- ordered Na₁.₅Li₁.₅NbF₆ [Ia3̄d]: HSE06 computed bandgap energy 2.26 eV
- KLi₅Nb₆O₁₂ [P6₃/mmc]: r2SCAN net magnetization 0.00 μB/atom
- KZn₇Pd₇TaF₄₈ [P1]: r²SCAN0 V/N 12.6 Å³/atom
- TiGe2O6 [Pbcn]: r2SCAN modulus of elasticity in shear 127 GPa, elastic modulus 322 GPa
- Rb₄Sr₄BiV₃O₁₆ [P1̄]: r2SCAN modulus of elasticity in shear 22 GPa, elastic modulus 58 GPa
- Na₁₂V₄O₁₅(O₂) [Pm]: r2SCAN E_form -2.25 eV per atom
- KTi₂As₂O [I4/mcm]: r2SCAN computed bandgap energy 0.00 eV
- K₄NbAlAs₄ [I222]: r²SCAN+rVV10 V/N 30.2 Å³/atom
- Rb₂GeBr₄ [P4₂/m]: r2SCAN computed direct band gap 3.85 eV
- Ti₃Mo₂GeC₄ [P6₃/mmc]: r2SCAN crystal density 6.71 g/cm^3, energy above the convex hull of competing phases 30 meV/atom, cohesive energy per atom 6.62 eV per atom, electronic DOS g(E_F) 0.44 per eV per atom
- TaNbO₅ [Pnma], (011) surface: r2SCAN surface formation energy 0.57 J m⁻²
- LaAg₃Sb₂S₆ [R3], (0001) surface: r²SCAN+rVV10 surface formation energy 0.40 J m⁻²
- Sc3Zn3N [Fd-3m]: r2SCAN modulus of elasticity in shear 84 GPa, elastic modulus 202 GPa
- Ba₇(BO₃)₃(PO₄)Te [P6₃mc]: r2SCAN modulus of elasticity in shear 28 GPa, elastic modulus 70 GPa
- Hf₃ZrCN₃ [Pm3̄m]: r2SCAN V/N 11.9 Å³/atom
- NbW₂Se₂S₃Cl [R3m]: r²SCAN+rVV10 modulus of elasticity in shear 38 GPa, elastic modulus 92 GPa
- ZrTa₂C₂ [R3̄m]: r2SCAN modulus of elasticity in shear 166 GPa, elastic modulus 408 GPa
- Er₂SiO₅ [C2/c]: r2SCAN E_form -3.66 eV per atom
- Bi₂O₃ [P4̄3n]: HSE06 computed bandgap energy 1.75 eV [experimental value: Bi2O3 (α, monoclinic, P21/c): band gap = 2.8 eV]
- NiIn₅Nb₆O₂₄ [P1̄]: r2SCAN crystal density 6.11 g/cm^3, cohesive energy per atom 5.85 eV per atom
- W₃S₁₁ [P2₁/m]: HSE06 computed bandgap energy 0.71 eV
- Mn₄Sc₃HfTi₈O₂₄ [R3], neutral vacant O site, O-rich: r2SCAN formation enthalpy 6.04 eV
- Ta2Nb3V2B4C4 [Immm]: r2SCAN computed bandgap energy 0.00 eV
- Al₃VO₆ [P1̄]: r²SCAN+U energy above the convex hull of competing phases 23 meV/atom
- ordered LaCuSe₁.₅S₀.₅ [P2₁]: r2SCAN V/N 22.6 Å³/atom
- Mn₂Co₃Ni [Cmmm], (131) surface: r2SCAN surface formation energy 2.22 J m⁻²
- Ti₈Ta₄Sn₅C₈ [P6̄m2]: r2SCAN V/N 14.0 Å³/atom
- RbTaV₂O₈ [P2/c]: HSE06 computed direct band gap 3.93 eV
- KNb₂O₅ [C2/m]: r2SCAN net magnetization 0.00 μB/atom
- Ga₅Cr(BO₃)₆ [P1̄]: r2SCAN (remark: the magnetic order is undecided) maximum local moment m_max 2.46 μB, saturation magnetisation μ_0M_s 0.14 T, ferromagnetic stabilization energy relative to the lowest competing magnetic order 0.0 meV per magnetic atom
- SrBeSbH [P3m1]: r2SCAN E_form -0.73 eV per atom
- ScTaC₂ [P6₃/mmc]: r2SCAN E_form -0.68 eV per atom